ordered Ta$_{0.5}$Nb$_{0.5}$(010) slab [Cmmm, orthorhombic], 13.9 Å slab by PBEsol -> mean distance to the closest neighbouring atom 2.782 Å, film thickness measured between the outermost atomic centers 11.43 Å, minimum nearest-neighbour distance 2.758 Å
Sc$_{2}$TiSiO$_{7}$(010) slab [Cm, monoclinic], 13.0 Å slab by PBEsol -> mean distance to the closest neighbouring atom 1.777 Å, film thickness measured between the outermost atomic centers 12.02 Å, minimum nearest-neighbour distance 1.626 Å
RuPdSi$_{4}$(11$\bar{2}$0) slab [R$\bar{3}$m, rhombohedral], 6.1 Å slab by PBE -> mean distance to the closest neighbouring atom 2.419 Å, film thickness measured between the outermost atomic centers 4.122 Å, minimum nearest-neighbour distance 2.376 Å
Te [Pm-3m], (001) surface, 12.8 Å film by PBE -> mean distance to the closest neighbouring atom 3.107 Å, film thickness measured between the outermost atomic centers 9.389 Å, minimum nearest-neighbour distance 3.038 Å